DFT results

* B3 beryllium telluride, carriers: holes: a thermal average over PBEsol's bands (fitted to HSE06's, with spin-orbit coupling) hole conductivity effective mass (HSE06 bands) 0.398 m0